First-principles data

[r²SCAN] cubic Ag7Au (No. 225): E_f = -0.03 eV/atom
[r²SCAN] monoclinic SrCa2YS4 (No. 10): single-crystal elastic constant C44 = 56.9 GPa, single-crystal elastic constant C55 = 55.0 GPa, single-crystal elastic constant C66 = 45.8 GPa, single-crystal elastic constant C15 = -15.2 GPa, single-crystal elastic constant C25 = 16.1 GPa, single-crystal elastic constant C35 = -0.7 GPa
[r²SCAN] Sc2Zn6Sn3 (P-62m): Zn–Zn nearest-neighbor distance = 2.51 Å, d_NN(Zn–Sn) = 2.62 Å, d_NN(Sc–Sn) = 3.11 Å
[r²SCAN] orthorhombic Ba3Zn9Al2 (No. 71): Ba 5d PDOS at E_F (states/eV/Ba atom) = 0.81, Zn 3d PDOS at E_F (states/eV/Zn atom) = 0.007, Al 3p PDOS at E_F (states/eV/Al atom) = 0.31
[r²SCAN] Gd3IrGa2AlGe2 (Amm2): number of 5d electrons per gadolinium atom in filled states = 2.2, centre of gravity of the occupied Gd 5d states with respect to the Fermi energy = -2.87 eV, number of 4f electrons per gadolinium atom in filled states = 7.0, centre of gravity of the occupied Gd 4f states with respect to the Fermi energy = -5.37 eV, number of 5d electrons per iridium atom in filled states = 8.0, centre of gravity of the occupied Ir 5d states with respect to the Fermi energy = -3.12 eV
[r2SCAN+rVV10] orthorhombic Ba5P9 (No. 43): shear modulus of elasticity = 20.5 GPa, elastic modulus (E) = 53.1 GPa, Poisson ratio (ν) = 0.30, ρ = 4.20 g/cm³, bulk modulus under hydrostatic loading = 43.2 GPa, universal anisotropy index A^U = 0.14
[r2SCAN+U+rVV10] RbMoBr6 (C2/c): d_NN(Mo–Br) = 2.48 Å, d_NN(Rb–Br) = 3.42 Å
[r²SCAN] Sc2Ru5GaSi2 (P4/mbm): absolute value of the nuclear quadrupole coupling constant of gallium = 15.0 MHz, highest nuclear quadrupole resonance frequency of gallium = 7.52 MHz, silicon electric field gradient (V_zz) = 0.65 ×10²¹ V/m², (V_xx − V_yy)/V_zz at the Si site = 0.87
[r²SCAN] monoclinic Zr3Pd4Cu2 (No. 12): average net Bader charge per Zr atom = 1.66 e, average net Bader charge per Pd atom = -1.00 e, average net Bader charge per Cu atom = -0.50 e
[r²SCAN] tetragonal Zr2Ni2Rh (No. 127): volume per atom = 15.6 Å³/atom
[r2SCAN+rVV10] triclinic C9H7N5 (No. 2): number of 2p electrons per carbon atom in filled states = 2.8, occupied C 2p band centre relative to the VBM = -4.27 eV, number of 1s electrons per hydrogen atom in filled states = 0.7, occupied H 1s band centre relative to the VBM = -5.26 eV, number of 2p electrons per nitrogen atom in filled states = 3.2, occupied N 2p band centre relative to the VBM = -3.58 eV
[r²SCAN] AuRu2O3F6 (Cm): m_e* (DOS) = 1.1 m0, effective conduction band density of states (300 K) = 3e+19 cm^-3, separation between the lowest conduction band and the next one of the same spin = 0.56 eV, energy offset to the CBM of the other spin channel = 0.45 eV, effective mass (holes) = 2.3 m0, DOS effective mass m*_DOS (holes) = 2.6 m0
[r²SCAN] trigonal La3InAl2 (No. 164): number of 5p electrons per indium atom in filled states = 1.9, centre of gravity of the occupied In 5p states with respect to the Fermi energy = -1.53 eV, number of 3p electrons per aluminum atom in filled states = 1.9, centre of gravity of the occupied Al 3p states with respect to the Fermi energy = -1.46 eV
[r2SCAN+rVV10] tetragonal Ba3Ge2Te6 (No. 139): centre of gravity of the occupied Te 5s states with respect to the Fermi energy = -10.72 eV, number of 5p electrons per tellurium atom in filled states = 4.8, centre of gravity of the occupied Te 5p states with respect to the Fermi energy = -2.12 eV
[r²SCAN] Sc2Ru3In (Cmmm): d_NN(Sc–Ru) = 2.75 Å, d_NN(Ru–In) = 2.76 Å
[r²SCAN] MoO3 (P63): number of 4d electrons per molybdenum atom in filled states = 3.3, occupied Mo 4d band centre relative to the VBM = -3.91 eV, number of 2p electrons per oxygen atom in filled states = 4.7, occupied O 2p band centre relative to the VBM = -2.25 eV
[r²SCAN] tetragonal ZrTi3Ru2 (No. 123): position of the reflectivity dip = 490 nm, R at the reflectance dip = 54 %
[r2SCAN+rVV10 shifted to the HSE06 gap] orthorhombic BaLaAgSe3 (No. 63): refractive index in the long-wavelength limit = 2.54, ε_∞ = 6.45, refractive index at 589 nm = 2.74, static electronic birefringence = 0.059, refractive-index anisotropy at 589 nm = 0.071, absorption threshold for vertical transitions at α = 1 μm⁻¹ = 2.80 eV
[r2SCAN+U] Y2MnSbO7 (Imma): magnetization M = 0.36 μB/atom
[r2SCAN+rVV10 shifted to the HSE06 gap] rhombohedral PdN2O2 (No. 166): refractive index in the long-wavelength limit = 2.29, ε_∞ = 5.24, refractive index at 589 nm = 2.45, static electronic birefringence = 0.412, refractive-index anisotropy at 589 nm = 0.521, Abbe number (ν_d) = 10
[r²SCAN] Pu4MoO10 (R-3m): calculated band-gap energy = 0.55 eV
[r²SCAN] tetragonal CaAu5In (No. 119): number of 5d electrons per gold atom in filled states = 9.7, centre of gravity of the occupied Au 5d states with respect to the Fermi energy = -4.61 eV, number of 5s electrons per indium atom in filled states = 1.4, centre of gravity of the occupied In 5s states with respect to the Fermi energy = -6.39 eV, number of 5p electrons per indium atom in filled states = 2.6, centre of gravity of the occupied In 5p states with respect to the Fermi energy = -4.06 eV
[r²SCAN] monoclinic YMn4B4 (No. 13): slope of ln(magnetic moment) vs. ln(volume) = 2.41, bulk modulus under hydrostatic loading = 157 GPa
[r²SCAN] tetragonal VWRu (No. 129): average net Bader charge per V atom = 1.00 e, average net Bader charge per W atom = -0.26 e, average net Bader charge per Ru atom = -0.74 e
[r2SCAN+U] orthorhombic Ba2YCu3O6F (No. 47): average net Bader charge per Ba atom = 1.57 e, average net Bader charge per Y atom = 2.24 e, average net Bader charge per Cu atom = 1.09 e, average net Bader charge per O atom = -1.31 e, average net Bader charge per F atom = -0.78 e
[r²SCAN] tetragonal V4CrCo (No. 123): magnetization M = 0.11 μB/atom
[r²SCAN] orthorhombic Sr3Ni3Cu (No. 63): volume per atom = 21.9 Å³/atom
[r2SCAN+U+rVV10] NH4NiPO4·6H2O (Pmn21): N_V (300 K) = 1.2e+20 cm^-3, valence-band separation E_v1 − E_v2 within the VBM spin channel = 0.00 eV, E_VBM − E_VBM(opposite spin) = 0.26 eV
[r2SCAN+rVV10] tetragonal AsF5 (No. 87): m_e* (∥ ab) = 1.2 m0, electron effective mass along the c axis = 0.71 m0
[r2SCAN+rVV10] Ba2GeSe2S2 (P21/m): electron effective mass along a direction 14° from [001] = 0.44 m0, m_e*[010] = 0.51 m0, electron effective mass at 14° from the normal to the bc plane = 2.2 m0
[r2SCAN+rVV10] tetragonal K2AsBr5 (No. 107): m_e* (DOS) = 1.6 m0, effective conduction band density of states (300 K) = 4.9e+19 cm^-3, energy separation to the next conduction band = 0.97 eV, effective mass (holes) = 2.2 m0, DOS effective mass m*_DOS (holes) = 6.1 m0, N_V (300 K) = 3.7e+20 cm^-3
[r²SCAN] cubic ScAg3 (No. 223): optical absorption per unit volume of a small spherical particle in water between 400 and 700 nm = 18 μm²/μm³, optical absorption per unit volume of a small spherical particle in water between 700 and 1350 nm = 2.3 μm²/μm³